Calculated properties

1. Si(100)-2×1 with the dangling bond of every dimer atom saturated by one F, etch step (*Si)2(*SiF)SnF + F2(g) → (*Si)(*SiF)SnF2 + *SiF (F2 breaking the Sn-Si back bond; Sn in place of the reacting Si atom), 1.18 nm² cell: r2SCAN+rVV10 (remark: its k-points omit Γ, so the gap may be too wide) vacuum-referenced highest occupied eigenvalue of the slab prior to the step -6.86 eV, slab conduction band minimum (CBM) including surface states, relative to vacuum, before reaction -5.47 eV, highest occupied eigenvalue of the reacted slab, referenced to the vacuum level, with no gas-phase products present -7.17 eV, vacuum-referenced energy of the slab's lowest unoccupied state after reaction and desorption of any volatile product -5.57 eV
2. α-cristobalite SiO2(101) with 4.9 single silanols per nm², reaction O-AlMeCl* + N2O → O-AlCl(OMe)* + N2 (oxidant's insertion; following O-H* + AlMe2Cl → O-AlMeCl* + CH4; the grafted Al is bonded to one O and one OH of the surface), 1.63 nm² cell: r2SCAN+rVV10 position of the slab's highest filled level on the vacuum scale prior to the reaction step -7.32 eV, lowest unoccupied orbital energy of the unreacted slab on the vacuum scale -1.82 eV, outward dipole change Δμ per cell (TS − initial surface) 0.14 e Å, Hirshfeld atomic charge q of the Al reaction center at the transition state 0.42 e